First-principles data

When the tungsten molybdenum carbide WMo2C3 (No. 8) is calculated with r2SCAN+SOC, the DOS within ~0.2 eV of E_F is 0.183 states/eV per atom. We ran HSE06 on the Ca-In-Sn compound CaIn2Sn2 (No. 164) and found that its DOS within ~0.2 eV of E_F is 0.184 states/eV per atom. We ran r2SCAN+rVV10 on the niobium titanium silicide NbTiSi (No. 139) and found that its DOS within ~0.2 eV of E_F is 0.594 states/eV per atom. We ran LDA on the Zr-Ni-Cu compound Zr4NiCu (No. 123) and found that its DOS within ~0.2 eV of E_F is 0.656 states/eV per atom. When AsGa3N4 (No. 160) is calculated with r2SCAN+D3(BJ)-ATM, the DOS within ~0.2 eV of E_F is 0.469 states/eV per atom. When the Hf-Rh-Zn compound HfRh2Zn (No. 123) is calculated with HSE06, the DOS within ~0.2 eV of E_F is 0.110 states/eV per atom. When the La-Ir-Ag compound La2IrAg (No. 123) is calculated with r2SCAN, the DOS within ~0.2 eV of E_F is 0.698 states/eV per atom and the average electron speed at the Fermi level is 5.826 10⁵ m/s. We ran optB88-vdW on ordered PtSSe0.5Te0.5 (No. 6) (+1.5% shear strain between [010] and [100]) and found that its DOS within ~0.2 eV of E_F is 0.192 states/eV per atom, its energy relative to the unstrained structure is 0.412 meV per atom and its shear stress is 0.404 GPa. When the zirconium nickel silicide ZrNi2Si2 (No. 139) (-2.25% biaxial strain in the (110) plane, other dimensions held) is calculated with HSE12s, the DOS within ~0.2 eV of E_F is 0.324 states/eV per atom, the energy relative to the unstrained structure is 20.07 meV per atom and the average in-plane stress (σ_xx + σ_yy)/2 (tensile > 0) is -11.24 GPa. We ran PBEsol on ordered Ba0.5Sr1.5Zn (No. 99) (-1% uniaxial strain along [001]) and found that its DOS within ~0.2 eV of E_F is 0.828 states/eV per atom, its energy relative to the unstrained structure is 0.337 meV per atom and its uniaxial stress (tension positive) is -0.315 GPa. When Ba2CuNiGe6 (Amm2) (on the lattice of Ba2CuAgGe6) is calculated with HSE06, the DOS within ~0.2 eV of E_F is 0.295 states/eV per atom. We ran MS1 on La2AgIn3 (P3m1) (at 3 GPa) and found that its DOS within ~0.2 eV of E_F is 0.181 states/eV per atom. When the vanadium niobium carbide VNbC2 (No. 187) (on the lattice of TaNbC2) is calculated with HSE06, the DOS within ~0.2 eV of E_F is 0.511 states/eV per atom and the average electron speed at the Fermi level is 4.968 10⁵ m/s. We ran optB88-vdW on ordered W0.375Mo0.625 (No. 123) (remark: doubtful) and found that its DOS within ~0.2 eV of E_F is 0.520 states/eV per atom. When TiTa2VC3 (R3m) is calculated with r2SCAN, the DOS within ~0.2 eV of E_F is 0.627 states/eV per atom. When the calcium lanthanum indium sulfide CaLa2InS (No. 123) is calculated with r2SCAN, the DOS within ~0.2 eV of E_F is 0.488 states/eV per atom, the G_H is 28.93 GPa, the modulus of elasticity (Hill average) is 72.59 GPa, the stiffness matrix element C11 is 133.8 GPa, the stiffness matrix element C12 is 10.31 GPa and the stiffness matrix element C13 is 13.73 GPa.